Simulation summary

| Formula | Space group | System | Theory | Remark | Result |
|---|---|---|---|---|---|
| NF3 on alpha-cristobalite SiO2(101) bearing 4.9 surface Si-CH3 groups per nm² | - | coverage 0.61 per nm², intact | rev-vdW-DF2//r2SCAN+rVV10 | not checked against measurements; at best metastable, as a reacted form is lower in r2SCAN+rVV10 | binding energy to the surface (negative if bound) -0.14 eV |
| CsCl-type InY | - | r2SCAN structure | r2SCAN meta-GGA | - | vF (Fermi-surface average) 6.48 ×10⁵ m/s |
| hexagonal BN | - | Rh at the B position | r2SCAN+rVV10 | the spin is unsure | m_loc(Rh), q = -1, PAW-sphere projection 0.51 Bohr magnetons; m_loc(Rh), q = -3, PAW-sphere projection 0.55 Bohr magnetons |
| Si(111) with chlorine termination | - | reaction GeCl2(g) + Cl* → GeCl3* (insertion in a surface bond) at a surface Si atom, 1.15 nm² cell | r2SCAN+rVV10 | its k-points omit Γ, so the gap may be too wide | pre-reaction HOMO level of the slab relative to E_vac -6.01 eV; slab LUMO energy relative to vacuum before the reaction step -4.82 eV |
| aqueous conversion of [Co(C2H7NO)(OH)(H2O)3]⁺ (octahedral, quartet, ligand bound by 1 alcohol OH and 1 amine N, protonated at coordinated alcohol O) to [Co(C2H7NO)(OH)(H2O)4]⁺ (octahedral, quartet, ligand bound by 1 amine N, protonated at alcohol O) | - | balanced by liquid water; ligand, in any protonation state: ethanolamine | PBE0-D3(BJ)/SMD//B3LYP-D4 with no outer waters | not checked against measurements | standard ΔG at 25 °C 4.9 kJ/mol |
| cubic AlNi | Pm-3m | slip by [001] on (110) | RPBE on r2SCAN geometries | not checked against measurements | unstable stacking energy, atoms relaxed only perpendicular to the fault plane 1166 mJ/m² |
| In2O3 in the amorphous phase | - | In atom (bonded to 6 O at 2.19 to 2.32 Å), defect-free, quenched sample 4 | LAK on r2SCAN geometries | such values missed their lab check, which had only other elements; a learned potential made the glass | C_Q (e²qQ/h) of ¹¹⁵In 94 MHz |
| tetragonal ZnCdPt2 | P4/mmm | (100) top surface, current in that plane and perpendicular to [010], single crystal with fully diffuse surfaces | r2SCAN + a Boltzmann size-effect model | not checked against measurements; its bulk resistivity comes from a calculation that missed its lab check | electrical resistivity at T = 295 K for a square cross-section interconnect line with 5 nm width 22.8 μΩ cm; electrical resistivity at T = 295 K for a square cross-section interconnect line with 10 nm width 12.8 μΩ cm; electrical resistivity at T = 295 K for a square cross-section interconnect line with 20 nm width 7.73 μΩ cm |
| beta-Si3N4 | P63/m | O on N's site next to Si on N's site, charge 0, on the N site with 3 Si at 1.73 to 1.74 Å, atom: Si with 4 Si at 2.15 to 2.75 Å, 1 N at 2.77 Å and 1 O at 2.78 Å, part of the defect | r2SCAN meta-GGA | - | QTAIM atomic charge of Si in the ground state 0.92 e; Bader charge difference Δq of Si (defective minus pristine crystal) -2.16 e |
| Ge DB backed by three Ge atoms near the Ge(001)/GeO2 interface | - | 1.5 Å into the Ge from interface 2, total charge 0, reaction: Ge• + HF → Ge-F + H | LC-ωPBE | one path at one site in one model; the released atom ends up bonded, not free; more than one step, with one saddle converged; the reactants have a lower arrangement; not checked against measurements | forward energy barrier 1.08 eV |
| MoF4* on Mo(110) | - | - | RPBE//rev-vdW-DF2 | the same calculation in rev-vdW-DF2 missed its lab check | ΔE_ads (negative for stable adsorption) -2.77 eV; formation energy, ΔE_form, using solid Mo, HF gas and H2 gas as references -2.80 eV |
| free pair of neutral cadmium atoms | - | lowest electronic state found, relative to the separate atoms | scalar-relativistic LDA | not checked against measurements | interaction energy ΔE_int at 0.35 Å 8819.5 eV; interaction energy ΔE_int at 0.4 Å 6080.3 eV; interaction energy ΔE_int at 0.45 Å 4391.2 eV; interaction energy ΔE_int at 0.5 Å 3271.1 eV; interaction energy ΔE_int at 0.6 Å 1863.2 eV; interaction energy ΔE_int at 0.7 Å 1066.0 eV |